Calculated properties

CuSbSe₂O₈ (Pm) | SCAN (remark: doubtful) | hole eff. mass (directional harmonic avg.): 0.930 mₑ
Cs2LiYF6 (Fm-3m) | DFT (LDA) (remark: doubtful) | hole eff. mass (directional harmonic avg.): 1.482 mₑ
BaSrZr₂O₆ (P4/mmm), +1.8% shear strain between [100] and [001] | r2SCAN+rVV10 (remark: doubtful) | hole eff. mass (directional harmonic avg.): 1.267 mₑ
ordered Si₁.₅Ge₁.₅N₄ (Pm), -2.25% biaxial strain in the (001) plane | DFT (PBEsol) (remark: doubtful) | hole eff. mass (directional harmonic avg.): 6.831 mₑ
Al₃As₂Sb (P3m1) | DFT (PBE) | hole eff. mass (directional harmonic avg.): 0.217 mₑ | G_Hill: 34.98 GPa | Young's modulus (Voigt–Reuss–Hill average): 87.73 GPa | elastic constant C11: 111.2 GPa | elastic constant C12: 35.32 GPa
GeSi₂N₄ (P2₁/m), +2% biaxial strain in the (001) plane | DFT (PBEsol) | hole eff. mass (directional harmonic avg.): 1.060 mₑ
Bi₂Sb₂Se₃Te₃ (R3m), -1% biaxial strain in the (0001) plane | PBE+D3(BJ) (remark: doubtful: the gap is so narrow that the bands may be inverted) | hole eff. mass (directional harmonic avg.): 0.166 mₑ
HfGeTi2O8 (Pmm2) | r2SCAN+rVV10 | hole eff. mass (directional harmonic avg.): 2.170 mₑ
lead metastannate (PbSnO₃) (P4mm), on the lattice of PbTiO3 | rev-vdW-DF2 | hole eff. mass (directional harmonic avg.): 0.683 mₑ | G_Hill: 67.18 GPa | Young's modulus (Voigt–Reuss–Hill average): 180.5 GPa | elastic constant C11: 353.7 GPa | elastic constant C12: 134.8 GPa
ordered Mg₀.₅Zn₀.₅Se (R3̄m), -2% uniaxial strain along [0001] | WC (remark: doubtful: the gap is so narrow that the bands may be inverted) | hole eff. mass (directional harmonic avg.): 0.543 mₑ
TaNbN2 (C2) | DFT (PBEsol) (remark: doubtful) | hole eff. mass (directional harmonic avg.): 0.165 mₑ
SiO2 (P213), +1.2% uniaxial strain along [110] | DFT (PBEsol) (remark: doubtful) | hole eff. mass (directional harmonic avg.): 2.352 mₑ
WMo₂S₄Se₂ (P3m1), +2.25% uniaxial strain along [1-100] | rev-vdW-DF2 | hole eff. mass (directional harmonic avg.): 0.866 mₑ | strain energy per atom: 5.460 meV per atom | uniaxial stress σ (positive in tension): 4.196 GPa
InGa₂Al₂As₅ (Cm) | DFT (LDA) | hole eff. mass (directional harmonic avg.): 0.126 mₑ
InGa₂P₂As (P3m1) | revPBE+D3(BJ) | hole eff. mass (directional harmonic avg.): 0.149 mₑ
Zn₆S₅Se (P3m1) | DFT (PBEsol) | hole eff. mass (directional harmonic avg.): 0.411 mₑ
ordered MoSe₀.₅S₁.₅ (P3m1), +0.8% biaxial strain in the (0001) plane | DFT (LDA) | hole eff. mass (directional harmonic avg.): 0.772 mₑ
RbAgO (I4/mmm) | DFT (PBEsol) (remark: doubtful) | hole eff. mass (directional harmonic avg.): 3.697 mₑ
InS, sheet, +1.5% uniaxial strain in its plane, at right angles to a shortest lattice vector, other dimensions held | TPSS (remark: doubtful) | hole eff. mass (directional harmonic avg.): 3.281 mₑ
3C-SiC (F-43m), -1.5% uniaxial strain along [001] | DFT (LDA) | hole eff. mass (directional harmonic avg.): 0.498 mₑ; vs experiment: unstrained SiC (3C, F-43m): hole mass 0.45 m_e
TaNb₂VO₁₀ (Pm), +2% uniaxial strain along [010] | DFT (r2SCAN) | hole eff. mass (directional harmonic avg.): 2.609 mₑ | strain energy per atom: 3.580 meV per atom | uniaxial stress σ (positive in tension): 4.469 GPa
InGaO₃ (Cm) | DFT (r2SCAN) | hole eff. mass (directional harmonic avg.): 1.754 mₑ
SnGeSeTe (Pmn21), +1.5% uniaxial strain along [100] | rev-vdW-DF2 | hole eff. mass (directional harmonic avg.): 0.176 mₑ | strain energy per atom: 0.850 meV per atom | uniaxial stress σ (positive in tension): 0.670 GPa
PAsO₄ (Pnma), -2% biaxial strain in the (100) plane | r2SCAN+D3(BJ) | hole eff. mass (directional harmonic avg.): 3.493 mₑ | strain energy per atom: 5.730 meV per atom | mean in-plane stress (negative in compression): -3.438 GPa